[r2SCAN+rVV10] polar o-ZrO₂ with 3.12% of the cations replaced by Si, stress-free, one quasi-random Zr31SiO64 cell, uniform polarization reversal with the polar and spacer layers swapping roles (remark: not checked against measurements): switching barrier E_b = 17.5 meV per formula unit, energy difference between the reversed and initial states at fixed dopant positions = 0.1 meV per formula unit, spontaneous polarization P_s (half the switched charge along c) = 47.5 μC/cm²
[rev-vdW-DF2] SiCl₂CH₂CHCH₂(ads) on PtSi(011) (b < a < c setting) with outermost Si layer: net charge of the adsorbed species by Bader analysis = -1.07 e, ΔΦ upon adsorption (1 adsorbate per 1.58 nm²) = -0.43 eV, highest adsorbate normal-mode frequency (harmonic approximation) = 2978 cm-1
[PBEsol] HfO₂ with the monoclinic P21/c structure, Ca acceptors on 3.12% of the cation sublattice, O-site vacancies (1.56%) providing charge compensation, clamped to the polar phase's (111) plane at 0% biaxial strain, in its own lowest orientation, one quasi-random Hf31CaO63 cell (remark: not checked against measurements; the monoclinic phase is strongly distorted): relative energy with respect to the ferroelectric Pca2_1 film = 37.8 meV per formula unit
[optB88-vdW//rev-vdW-DF2] Al(CH₃)/Co(0001), 0.85 nm² cell (remark: not checked against measurements; the surface itself rearranges; at best metastable in rev-vdW-DF2; a forced packing, past saturation): average formation energy per adsorbate at a coverage of 12.9 nm⁻², relative to bulk Al and gas-phase CH₄ and H₂ = 0.34 eV
[r2SCAN] Σ17 (223)/[11̄0] symmetric tilt GB in B1-ZrN: site-to-nucleus distance of the largest interstitial site = 2.34 angstrom
[r2SCAN] O_i at the bcc Mo Σ33 (2̄ 1̄3 5)/(3̄ 3̄ 2) asymmetric boundary (33.6°), site ranked 47 of 90 from the most stable by a learned potential, 0.72 solute atoms per nm² (remark: not checked against measurements): segregation energy relative to the most stable bulk Mo site (negative = bound) = -1.07 eV
[r2SCAN+rVV10] C2H2 adsorbed on bare cubic TaN(100), distorted, coverage 0.65 per nm², intact (remark: the thin slab distorts; the surface is metastable, as it has a lower form; a bond of the surface opens): adsorbate-induced work function change = 0.10 eV
[PBEsol on HSE06 geometries] bixbyite In2O3 (space group Ia-3), Si on In's site next to interstitial O, charge +2, spin 1/2, on the In site with 6 O at a mean 2.19 Å, about C1 symmetry, nucleus: In with 6 O at 2.07 to 2.49 Å, 3.09 Å from the atom with the most spin: atomic spin population (Voronoi partitioning) = 0.004 electrons
[transition-state theory on ωB97M-V//r2SCAN+rVV10] β-Si₃N₄(0001) (surface groups per nm²: 6.0 Si-H, 6.0 NH), reaction Si-H* + HfCl4 → Si-HfCl3* + HCl, 1.50 nm² cell, gas at 10 Pa (remark: r2SCAN+rVV10 missed its lab check on sticking probabilities; with estimated vibrations): log10 of the rate constant from the adsorbed state in s⁻¹ at 250 °C = -12.4
[LC-ωPBE-D3(BJ)/SMD//B3LYP-D4 with no outer waters] the aqueous equilibrium [AuCl2(H2O)2]⁺ + Cl⁻ ⇌ [AuCl3(H2O)] + H2O (remark: the same calculation in ωB97M-V/SMD missed its lab check; the method's mean absolute error on like measurements is 8.8 log units): base-10 logarithm of the binding constant K at 25 °C = 19.3
[transition-state theory on optB88-vdW//r2SCAN+rVV10] hydroxylated monoclinic ZrO2(-111), with 4.5 bridging OH per nm², reaction [C4H10O3P]H* + Ru(EtCp)2 → [C4H10O3P]Ru(EtCp)* + EtCpH (Ru(EtCp)2 = bis(ethylcyclopentadienyl)ruthenium) at a full inhibitor layer of butylphosphonic acid (bound by BuPO3H2 + OH* → PC4H10O3* + H2O; 4.5 per nm²), less one molecule per cell,, 1.33 nm² cell, gas at 10 Pa (remark: not checked against measurements; from a constrained structure, not a true saddle; the reference layer relaxed to a lower form; with estimated vibrations): log₁₀ of the net reaction rate per surface site (s⁻¹) at 150 °C, side reactions ignored = -20.9, log₁₀ of the net reaction rate per surface site (s⁻¹) at 250 °C, side reactions ignored = -17.0, log₁₀ of the net reaction rate per surface site (s⁻¹) at 350 °C, side reactions ignored = -14.6
[HSE06 + Boltzmann transport with a constant mean free path] ScPtSi (space group Pnma), r2SCAN structure, axes b < a < c (remark: the same calculation in r2SCAN missed its lab check; so anisotropic that a polycrystal's value can lie far from the mean): effective carrier density derived from the magnitude of the averaged Hall coefficient at 295 K = 1.77 ×10²² cm⁻³, Hall mobility at 295 K divided by the mean free path in nm = 1.91 cm²/Vs